Calculated properties

## BaMnRhP2 (I-4m2), neutral barium vacancy defect, 25-atom supercell
r2SCAN results
DOS near E_F (about ±0.4 eV): 0.589 states/eV per atom

## BaOsFeO6 (P312), neutral oxygen vacancy defect, 27-atom supercell
PBEsol results
remark: doubtful
DOS near E_F (about ±0.4 eV): 0.481 states/eV per atom
spin polarization around the Fermi energy: -40.32 %
total spin magnetic moment of the cell: 2.019 Bohr magnetons
highest spin magnetic moment among all atomic sites: 2.192 Bohr magnetons

## Y2AuIn8 (Cmmm)
SG4 results
DOS near E_F (about ±0.4 eV): 0.412 states/eV per atom

## Ca2Cu4ZnSi3 (P-4m2), neutral zinc-on-copper antisite defect (site 2 of 3), 30-atom supercell
r2SCAN results
DOS near E_F (about ±0.4 eV): 0.363 states/eV per atom

## La4PoTe3 (Pm-3m)
r2SCAN+SOC results
DOS near E_F (about ±0.4 eV): 0.703 states/eV per atom

## Rh3CuAl4 (Pmmm), neutral rhodium-on-aluminum antisite defect (next to 8 Rh), 32-atom supercell
HISS results
DOS near E_F (about ±0.4 eV): 0.331 states/eV per atom

## Nb10C7 (C2/m)
GAM results
DOS near E_F (about ±0.4 eV): 0.440 states/eV per atom

## Ca2AuGe2 (C2/m), strontium substitutional on calcium (11-fold site), sublattice concentration 1/12
r2SCAN results
DOS near E_F (about ±0.4 eV): 0.281 states/eV per atom

## Zr5Rh2Pt (Fmmm)
HSE12s results
DOS near E_F (about ±0.4 eV): 0.893 states/eV per atom

## CrB-type NbB, iridium substitutional on niobium, sublattice concentration 1/14
optB86b-vdW results
DOS near E_F (about ±0.4 eV): 0.332 states/eV per atom

## Ag4GeSb3Te8 (R-3m), selenium substitutional on tellurium (next to 3 Ag and 3 Sb), doped with 12.5% selenium
HSE12s results
DOS near E_F (about ±0.4 eV): 0.221 states/eV per atom

## Y3MoC3 (Cmcm), neutral Y vacancy (site 1 of 2), 28-atom cell
PBEsol results
DOS near E_F (about ±0.4 eV): 0.279 states/eV per atom